First-principles data

(110) ordered Ba0.5Sr0.25Ca0.25 surface (space group F-43m, cubic), 9.9 Å film by r2SCAN => surface energy 0.4 J/m²
Sr2Ir2CuSi3 (space group Amm2), (010) surface, 6.3 Å film by PBEsol => surface energy 1.4 J/m²